Computed values

r2SCAN meta-GGA gives Au8Ca3Si3 (space group C2/m, monoclinic) a minimum Au–Si interatomic distance of 2.40 Å and a minimum Ca–Au interatomic distance of 3.01 Å.